Simulation summary

[Boltzmann equation in r2SCAN+U] Cr1 Ga1 O6 Te1 (P4_2nm, no. 102), temperature: 300: mean width of the phonons, as a share of their frequency, at 300 K by the Boltzmann equation in r2SCAN+U = 0.77 %, share of the lattice thermal conductivity that is tunnelling between modes at 300 K by the Boltzmann equation in r2SCAN+U = 1.13 %
[r2SCAN+D4] O6 Te1 Zr2 (P2_1/c, no. 14): volume = 12.6 Å³/atom
[PBEsol] nickel diphosphide (NiP2) (Pnnm, no. 58): density = 4.97 g/cm³, energy above competing phases = 6 meV/atom, states at Fermi level = 0.24 per eV per atom; vs observed: NiP2 (C2/c): density 4.576 g/cm³ (x-ray)
[r2SCAN] Cd1 Cu5 Se4 Sn2 Te4 (P-42m, no. 111), (001) facet: surface energy = 0.38 J/m2
[r2SCAN+rVV10] B6 Na1 Si1 (Imma, no. 74): density = 2.56 g/cm³, energy above competing phases = 82 meV/atom, cohesive energy = 5.50 eV/atom
[MPB, on r2SCAN with the gap of HSE06] Zr2N2S (P-3m1): least pitch of two waveguides at 1550 nm = 1325 nm
[r2SCAN] lithium indium oxide (LiInO2) (Pna2_1, no. 33) (remark: without LO-TO splitting): highest zone-center phonon frequency = 623 cm-1
[r2SCAN] intermetallic Mn2Co4AlSn (R-3m, no. 166), (01-15) facet: surface energy = 2.20 J/m2
[HSE06, on the structure from r2SCAN+U, of the electrons alone, at long wavelengths] Na2NiTiO4 (Pbcm): birefringence = 0.337, refractive index = 1.956
[r2SCAN] Ge3Te5S (Cc), temperature: 300: lattice thermal conductivity along c at 300 K by the Boltzmann equation in r2SCAN = 0.31 W/(m K)
[HSE06] LiAlGeSi6As2 (P3m1), temperature: 300: lattice thermal conductivity along c at 300 K by the Boltzmann equation in HSE06 = 3.14 W/(m K)
[PET-MAD, anharmonic (SCPH), on a structure that the potential relaxed and DFT didn't] Ag3 As1 Hg2 I4 (I-4m2, no. 119), temperature: 600: lowest static frequency in the superlattice at 600 K by SCPH in a learned potential = 5 cm⁻¹, static frequency of the softest mode that doubles the cell at 600 K by SCPH in a learned potential = 9 cm⁻¹, static frequency of the lowest optical mode at Γ at 600 K by SCPH in a learned potential = 15 cm⁻¹, static frequency of the lowest optical mode at Γ, if it's polar, at 600 K by SCPH in a learned potential = 15 cm⁻¹, anharmonicity σ, with zero-point motion, at 600 K by SCPH in a learned potential = 0.53, volume at 600 K by SCPH in a learned potential = 35.96 Å³ per atom
[optB86b-vdW] intermetallic MgAl5 (Cmcm, no. 63): density = 2.53 g/cm³, energy above competing phases = 33 meV/atom, states at Fermi level = 0.41 per eV per atom
[r2SCAN+U] magnesium nickel manganese fluoride MgNiMnF6 (P4_2nm, no. 102), (110) facet: ionization energy = 6.65 eV
[rev-vdW-DF2] ZnAs2Cl2 (P-3m1): net magnetic moment = 0.00 μB/atom
[r2SCAN] Ni2AlB2 (Cmmm): density = 6.03 g/cm³, energy above competing phases = 140 meV/atom, cohesive energy = 5.29 eV/atom, states at Fermi level = 0.22 per eV per atom
[Boltzmann equation in r2SCAN] beryllia (BeO) (P6_3mc, no. 186): share of the lattice thermal conductivity that is tunnelling between modes at 300 K by the Boltzmann equation in r2SCAN = 0.17 %, ratio of the best direction's lattice thermal conductivity to the worst's at 300 K by the Boltzmann equation in r2SCAN = 1.32, lattice thermal conductivity in its worst direction at 300 K by the Boltzmann equation in r2SCAN = 257.29 W/(m K), mean width of the phonons, as a share of their frequency, at 300 K by the Boltzmann equation in r2SCAN = 0.18 %, mean lattice thermal conductivity in r2SCAN at 300 K = 312.3 W/(m K); vs observed: BeO (wurtzite, P63mc): thermal conductivity 260 W/(m K)
[r2SCAN] K3 Li4 Lu7 O16 Sn1 (R3m, no. 160), (10-14) facet: surface energy = 0.81 J/m2
[r2SCAN+rVV10] Bi1 P1 S1 Sn1 (Pmn2_1, no. 31), (010) facet: surface energy = 0.26 J/m2
[at 0 K, r2SCAN] In2Te3Se2 (Cc): largest clamped Pockels coefficient r = 12.39 pm/V, largest clamped n³r = 331.9 pm/V, largest clamped n³r over the permittivity along the field = 18.94 pm/V
[r2SCAN+rVV10] As4 Ge1 Sr2 (I-42d, no. 122): net magnetic moment = 0.00 μB/atom
[r2SCAN+rVV10] ZrSnSe3 (R-3): hole mass in the heaviest direction = 0.68 mₑ, holes' distance to the next band at their edge = 1.10 eV, holes' least distance to the next band, among the states near their edge = 0.85 eV, distance from the holes' edge to the other spin's = 0.00 eV
[r2SCAN+rVV10] Br1 Ca2 I1 O4 Si1 Sn1 (P-1, no. 2): shear modulus = 12 GPa, Young's modulus = 33 GPa
[r2SCAN+U] double perovskite Pr2CoTiO6 (remark: 4f moments left out): largest atomic moment = 2.60 μB, magnetisation = 0.00 T, lead of parallel spins over the best other order = -4 meV per magnetic atom
[r2SCAN+rVV10] ReGa2Sn (P42/mnm): net magnetic moment = 0.00 μB/atom
[Boltzmann equation in PET-MAD, on a structure that the potential relaxed and DFT didn't] copper palladium oxide CuPdO2 (Pmmm, no. 47), temperature: 300: share of the lattice thermal conductivity that is tunnelling between modes at 300 K by the Boltzmann equation in a learned potential = 0.00 %, share of the heat-carrying phonons' scattering that is by four-phonon collisions at 300 K by the Boltzmann equation in a learned potential = 7.0 %, free path beyond which half of the heat is carried at 300 K by the Boltzmann equation in a learned potential = 73.3 nm, lattice thermal conductivity along a at 300 K by the Boltzmann equation in a learned potential = 32.06 W/(m K), lattice thermal conductivity along b at 300 K by the Boltzmann equation in a learned potential = 58.96 W/(m K), lattice thermal conductivity along c at 300 K by the Boltzmann equation in a learned potential = 34.97 W/(m K)
[HSE06] Sn2SeS (R3m): calculated band gap = 0.35 eV
[r2SCAN+rVV10] wurtzite-derived beryllium silicon nitride: formation energy = -1.46 eV/atom
[r2SCAN] lead aluminum telluride PbAl2Te4 (I422, no. 97): net magnetic moment = 0.00 μB/atom
[G0W0@r2SCAN] hafnium zirconium selenide HfZr2Se6 (P-31m, no. 162), start: r²SCAN, carriers: electrons: electron mass by G0W0, in the lightest direction = 0.44 mₑ, electron mass by G0W0, in the heaviest direction = 1.56 mₑ, assured density-of-states mass of the electrons by G0W0 = 1.83 mₑ, complexity factor of the electrons by G0W0 = 5.7, assured complexity factor of the electrons by G0W0 = 5.7
[r2SCAN] strontium yttrium zirconium nitride Sr6Y2ZrN6 (P-31m, no. 162): volume = 21.3 Å³/atom
[r2SCAN+rVV10] indium gallium selenide InGa2Se4 (Cc, no. 9): formation energy = -0.65 eV/atom